Simulation summary

formula	symmetry	case	lab value	method	remark	result
CoNiAl₂	-	(110) surface slab, ≈8-Å-thick layer	-	DFT (PBEsol)	-	computed band gap E_g 0.00 eV
Ba₂SnPbZr₄O₁₂	Amm2	-	-	r2SCAN meta-GGA	-	crystal density 6.530 g/cm³; avg. NN distance r_NN 2.163 angstrom; lattice parameter a 8.325 angstrom; lattice parameter b 8.363 angstrom; c 8.456 angstrom; avg. distance from Pb to its 4 NNs 2.657 angstrom
TiW	Cmmm	-	-	MACE-MPA-0 (machine-learned potential)	-	volume 16.1 A^3/atom
InGaN2	I-42d	(110) surface, 5.1 Å film	-	DFT (PBE)	-	surface energy σ 1.47 J/m2
Li2AuP	P-3m1	neutral Au vacancy, under +1.2% of biaxial strain in the (0001) plane (on the ordered crystal's own axes), 72-atom cell, from the pure elements	-	DFT (PBEsol)	-	defect formation energy 0.76 eV
TiO₂	-	(100) surface slab, about 14 Å thick, with selenium in place of the outermost oxygen	-	DFT (PBE)	-	electronic DOS in a window of about ±0.2 eV centered on the Fermi energy 0.331 states/eV per atom
ordered HfTe₁.₅S₁.₅	Pm	two-dimensional (2D) nanosheet, number of layers: 2	-	PBE+D3(BJ)	-	avg. NN distance r_NN 2.561 angstrom; thickness excluding van der Waals radii 15.93 angstrom; avg. interlayer spacing 9.444 angstrom
WGeSi	I4mm	neutral H interstitial, 27-atom cell, from the pure elements	-	MACE-MPA-0 (machine-learned potential)	-	defect formation energy 0.99 eV
Cd₄SSe₂Te	P3m1	-	-	DFT (PBE)	-	lattice parameter a 4.411 angstrom; c 14.43 angstrom
Ga₄AlP₂As₃	Cm	-	-	r2SCAN meta-GGA	-	directionally averaged hole effective mass (harmonic mean) 0.214 m0
Y₂ScInAl₈N₁₂	Cm	-	-	r2SCAN meta-GGA	-	volume 12.0 A^3/atom
TaNbO₅	P2/m	phosphorus incorporated on the oxygen sublattice (site 2 of 6), 1 of 20 replaced	-	SevenNet-0 (machine-learned potential)	-	substitution energy 4.49 eV
Sc₄AlInN₆	Cmmm	-	-	DFT (PBE)	doubtful	m_e* 0.28 m0
Sn₂STe₂Se	P2/m	-	-	LAK	doubtful: it includes the strain energy of another functional's geometry	excess enthalpy over a mechanical mixture of P2/m Sn₂SSe₃ and P2/m Sn₂STe₃ -14.13 meV per atom
ZrCl₄	P2/c	-	formation enthalpy -980.52 kJ/mol (polycrystal, 298.15 K, chlorination calorimetry)	rev-vdW-DF2	doubtful: it includes the strain energy of another functional's geometry	formation energy from the elements -1.98 eV/atom
GeSi₂N₄	Imma	neutral antisite silicon on the germanium sublattice, 28-atom host supercell, chemical potentials taken from the elemental phases	-	DFT-LDA	doubtful: it includes the strain energy of another functional's geometry	defect formation energy -2.60 eV
ScInN2	P-1	neutral Sc vacancy (site 2 of 2), 24-atom cell, from the pure elements	-	PET-OMat-S (machine-learned potential)	-	defect formation energy 8.68 eV
rhombohedral Bi(112̄0)	-	slab thickness = 6.9 Å	-	DFT (PBEsol)	-	valence band maximum below the vacuum level 4.32 eV
NiO₈ICl	R3	two-dimensional (2D) nanosheet, number of layers: 1	-	r2SCAN+rVV10	-	formation energy from the elements -0.22 eV/atom
TaMoN₂	P3̄m1	carbon incorporated on the nitrogen sublattice, C doping level: 5.56%	-	DFT (PBE)	-	electronic DOS in a window of about ±0.4 eV centered on the Fermi energy 0.374 states/eV per atom
WSeTe	P6̄m2	neutral tungsten vacancy (next to 6 Te), 24 atoms per supercell	-	PBE+D3(BJ)	-	average outward breathing displacement of the defect's nearest neighbours -0.119 angstrom; maximum host-atom displacement 0.134 angstrom
HfZrTiN₃(112̄0)	P3m1	slab thickness = 4.7 Å	-	r2SCAN meta-GGA	-	surface energy σ 2.96 J/m2
orthorhombic MnP	Pnma	(100) surface, 7.8 Å film	-	DFT (PBE)	-	magnetic moment per atom 1.03 μB per atom
TaSiC₂	R3m	-	-	DFT (PBEsol)	-	electronic DOS in a window of about ±0.2 eV centered on the Fermi energy 0.394 states/eV per atom; mean Fermi speed 3.639 10⁵ m/s
TiWAl₆(010)	C2/m	slab thickness = 7.6 Å	-	MACE-MPA-0 (machine-learned potential)	-	surface energy σ 1.81 J/m2
NbIrGe(010)	Pnma	slab thickness = 3.9 Å	-	revPBE	doubtful: it includes the strain energy of another functional's geometry	surface energy σ 1.72 J/m2
B2 AlPd(110)	Pm3̄m	slab thickness = 10.8 Å	-	DFT (PBEsol)	-	computed band gap E_g 0.00 eV
NbSe₂	P6₃/mmc	two-dimensional (2D) nanosheet, number of layers: 5	-	DFT-LDA	-	electronic DOS in a window of about ±0.2 eV centered on the Fermi energy 0.879 states/eV per atom
Ti2Pd3	Cmcm	(001) surface, 4.6 Å film	-	rev-vdW-DF2	-	vacuum work function 4.37 eV
CsCl-type CsH(110)	-	slab thickness = 16.3 Å	-	HSE06 hybrid DFT	-	E_vac − E_CBM 0.79 eV
GaAl₂As₃	Imm2	neutral arsenic vacancy (next to 3 Al and 1 Ga), 30-atom host supercell, chemical potentials taken from the elemental phases	-	DFT (PBEsol)	-	defect formation energy 3.70 eV
ordered Sn₀.₅Ge₀.₅O₂(001)	I4₁/a	slab thickness = 10.9 Å	-	rigid-ion Morse (force field)	-	surface energy σ 0.82 J/m2